[HSE06+D3(BJ)//r²SCAN+rVV10] Fe_6 cluster adsorbed on a freestanding MoS2 monolayer with a top-side S vacancy concentration of 1/16, lowest-lying isomer found, unreacted with the support (remark: the same calculation in r2SCAN+rVV10 missed its lab check; each separated part has a vacancy of its own; rests on an intact structure that is metastable against reacting with the surface; the program warned about an electronic state): splitting energy into 4-atom + 2-atom adsorbed clusters = -0.46 eV